{"formula": "Sc6In2O", "sg": "Fm-3m, no. 225", "xc": "vdW-DF2", "cell volume per atom [Å3/atom]": 21.1}
{"formula": "BaPtZn", "sg": "P63/mmc, no. 194", "xc": "r2SCAN-L", "cell volume per atom [Å3/atom]": 26.3}
{"formula": "HfZrSnS6", "sg": "Cm, no. 8", "xc": "HSE06+D3(BJ)", "ΔEf [eV/atom]": -1.42}
{"formula": "Mn2OSe", "sg": "Fdd2, no. 43", "xc": "BEEF-vdW", "largest atomic spin magnetic moment [Bohr magnetons]": 4.116}
{"formula": "SrRuIrO6", "sg": "P312, no. 149", "xc": "MGGAC", "remark": "doubtful", "calculated band gap [eV]": 0.55}
{"formula": "AgInSe", "sg": "Cmcm", "xc": "BEEF-vdW", "cell volume per atom [Å3/atom]": 27.8}
{"formula": "W4Cu", "sg": "I4/mmm", "xc": "MACE-MPA-0 (machine-learned potential)", "remark": "without LO-TO splitting", "highest Γ-point phonon frequency [1/cm]": 179}
{"formula": "MoCuPt", "sg": "I4mm, no. 107", "xc": "PBEsol", "cell volume per atom [Å3/atom]": 13.8}
{"formula": "Ti3N", "sg": "P6322", "xc": "PBEsol", "remark": "doubtful", "phonon-limited in-plane resistivity ρab at 300 K [μΩ-cm]": 115.8, "c-axis resistivity due to electron-phonon scattering at 300 K [μΩ-cm]": 41.20, "λe-ph": 0.217, "electron mean free path λ (300 K) [nm]": 4.841}
{"formula": "ScY2LuO6", "sg": "P3m1, no. 156", "xc": "PBEsol", "ΔEf [eV/atom]": -3.55}
{"formula": "LiIn3As2Te2", "sg": "P-4m2, no. 115", "xc": "TASK", "me* [m_e]": 0.12}
{"formula": "K2SrCdCl6", "sg": "Fm-3m", "xc": "MACE-MPA-0 (machine-learned potential)", "ΔEf [eV/atom]": -1.92}
{"formula": "Ga2Se2Te", "sg": "I41md, no. 109", "case": "+1.5% biaxial strain in the (100) plane", "xc": "BLYP", "calculated band gap [eV]": 1.13}
{"formula": "Mg2ZnO3", "sg": "Immm", "xc": "HSE06", "calculated min. direct gap [eV]": 3.196}
{"formula": "CsNa2Sc3Se6", "sg": "Cm", "xc": "HSE06", "calculated min. direct gap [eV]": 2.785}
{"formula": "Zr2Nb2CN", "sg": "P3m1", "case": "on the lattice of Ta2Nb2CN", "xc": "r²SCAN", "remark": "without LO-TO splitting", "highest Γ-point phonon frequency [1/cm]": 634}